HSE gives MgMnNi₂N [P4/mmm, no. 123] a total magnetic moment per atom of 0.8 Bohr magnetons per atom.
HSE03+SOC predicts that the (100) Ca₂CdBi₂ surface [Cmc2₁, no. 36] (4.7 Å thick film) has a theoretical smallest direct gap of 0.617 eV.
LDA gives the (010) TiV₂C₂ surface [Immm, no. 71] (4.0 Å thick film) a theoretical electronic band gap of 0.0 eV.
HSE gives Pb₂SeTe [P4/nmm, no. 129] a lattice parameter along the a axis of 4.496 Å, a unit-cell parameter c of 12.70 Å, a theoretical density of 8.037 g/cc, an average nearest-neighbor distance ⟨d_NN⟩ of 3.097 Å and a smallest interatomic separation of 3.063 Å.
HSE gives the (10-10) surface of Ti3Cu4Ge2 [P-62m] (5.3 Å film) (remark: doubtful: it includes the strain energy of another functional's geometry) an E_surf of 2.1 J m⁻².
GGA-PBEsol gives a neutral O interstitial in Y6RuI10 [P-1] (34-atom cell, from the pure elements) a formation energy E_f of -4.9 eV.
HSE gives the (001) Au₃Ag₂In surface [P2/m, no. 10] (12.8 Å thick film) a theoretical electronic band gap of 0.0 eV.
HSE gives the (101̄0) Al₃AsSb₂ surface [P6₃mc, no. 186] (11.0 Å thick film) a CBM depth below vacuum of 3.9 eV.
GGA-PBEsol gives Cr₂CoIrC [C2/m, no. 12] a theoretical density of 11.69 g/cc, an average nearest-neighbor distance ⟨d_NN⟩ of 2.164 Å, a lattice parameter along the a axis of 17.08 Å, a lattice parameter b of 2.677 Å, a unit-cell parameter c of 4.576 Å and a β (conventional cell) of 94.58 degrees.
GGA-PBEsol gives the (001) surface of NiFe2Se4 [C2/m] (15.6 Å film) a total magnetic moment per atom of 0.4 Bohr magnetons per atom.
HSE predicts that V₂RhPd₂ [I4/mmm, no. 139] has a DOS near E_F (about ±0.2 eV) of 0.513 states/eV per atom.
SOGGA gives the (010) surface of CdZn2S3 [Cc] (17.6 Å film) a CBM depth below vacuum of 4.1 eV.
HISS gives RuCo₂Ni₃Al₆ [Pmm2, no. 25] a total magnetic moment per atom of 0.2 Bohr magnetons per atom.
mBEEF gives a neutral vacant Sb site in Sc₃Sb₂S [P3̄m1, no. 164] (24-atom supercell, elemental reference states) (remark: doubtful: it includes the strain energy of another functional's geometry) a formation energy E_f of 2.8 eV.
r²SCAN gives a Sb dopant on a Ta site in TaWN [P4/nmm, no. 129] (sublattice concentration 1/8) a lattice parameter along the a axis of 3.123 Å, a unit-cell parameter c of 7.856 Å, an average distance from the dopant site to its 5 nearest neighbors of 2.526 Å and a volume change per atom of 2.777 %.
WC gives Nb₂MoAl₁₂ [Cm, no. 8] (remark: doubtful: it includes the strain energy of another functional's geometry) an alloy formation enthalpy from the Cm parent compounds MoAl₄ and NbAl₄ of 6.588 meV atom⁻¹.
EAM (force field) gives Ta₃Pd [Pm3̄n, no. 223] an arithmetic mean of the Voigt and Reuss shear moduli of 48.31 GPa, a Young's modulus E in the Hill approximation of 132.9 GPa, a single-crystal elastic constant C11 of 301.4 GPa, a single-crystal elastic constant C12 of 116.7 GPa, a single-crystal elastic constant C44 of 30.34 GPa and an ω_max(Γ) of the simulation cell of 206.4 cm^-1.
r²SCAN+D3(BJ)-ATM gives rhombohedral NaN₃ a theoretical max. energy gap near E_F of 4.499 eV and a theoretical HOMO-LUMO gap of 4.499 eV.
HSE gives the (100) MgRh₂Ni surface [I4̄m2, no. 119] (7.5 Å thick film) (remark: doubtful: it includes the strain energy of another functional's geometry) an E_surf of 1.8 J m⁻².
WC gives a neutral vacant Ge site in HfGeO₄ [P4/nbm, no. 125] (48-atom supercell, elemental reference states) (remark: doubtful: it includes the strain energy of another functional's geometry) a formation energy E_f of 11.5 eV.
optB88-vdW gives Hf3TiSe8 [P2/m] a volume per atom of 25 Å³/atom.
GGA-PBEsol gives MgLa₂Y [I4̄m2, no. 119] a DOS near E_F (about ±0.4 eV) of 1.444 states/eV per atom.
HSE predicts that a neutral Ti vacancy (12-fold site) in Ti4N [Pm-3m] (35-atom cell, N-rich) (remark: doubtful: it includes the strain energy of another functional's geometry) has a formation energy E_f of 1.4 eV.
GGA-PBEsol predicts that Cd₄ZnS₅ [Imm2, no. 44] has a K_0 of 64 GPa.
GGA-PBEsol gives Mn₃Ge₂ [R3̄m, no. 166] a single-crystal elastic constant C13 of 92.21 GPa, a single-crystal elastic constant C33 of 305.9 GPa, a single-crystal elastic constant C44 of 70.68 GPa, a max. atomic spin moment m_s of 1.060 μB, a Poisson's ratio from the Hill-averaged bulk and shear moduli of 0.323 and a v_L (polycrystal) of 5.885 km/s.
v2-sregTM predicts that the (110) Cr₃CN surface [Cmcm, no. 63] (7.9 Å thick film) has a workfunction of 4.2 eV.
SCAN+rVV10 predicts that the (100) LaRu₂Si₂N surface [I4/mmm, no. 139] (4.1 Å thick film) has a workfunction of 4.3 eV.
SOGGA gives Zr substituting for W (next to 2 Mo, 1 Nb and 5 W) in NbW4Mo [C2/m] (1 in 24) (remark: doubtful) a DOS near E_F (about ±0.4 eV) of 0.468 states/eV per atom.
GGA-PBEsol gives MgCd₄BeS₃Te₃ [Cm, no. 8] an E_f of -0.6 eV atom⁻¹.
PET-OMat-S (machine-learned potential) predicts that Sr₄Ir₄Ga₂SiGe [I4mm, no. 107] has an arithmetic mean of the Voigt and Reuss shear moduli of 32.02 GPa, a Young's modulus E in the Hill approximation of 76.17 GPa, an ω_max(Γ) of the simulation cell of 365.9 cm^-1, an alloy formation enthalpy from the P4mm parent compounds Sr₂Ir₂GaGe and Sr₂Ir₂GaSi of -0.858 meV atom⁻¹, a Poisson's ratio from the Hill-averaged bulk and shear moduli of 0.189 and a v_L (polycrystal) of 3.251 km/s.
G0W0+BSE predicts that K₃NaH₄S₄ [P1, no. 1] has a binding energy E_b of the lowest-energy direct exciton of 1.328 eV, an E_opt (first bright exciton) of 4.719 eV, an energy at which optical absorption first reaches 10 per micrometre of 4.559 eV, a reflectance (589 nm) of 5.676 % and a n at 589 nm of 1.625.
HSE predicts that the (100) Na₂Fe₂OSe₂ surface [I4/mmm, no. 139] (10.0 Å thick film) has a workfunction of 3.6 eV.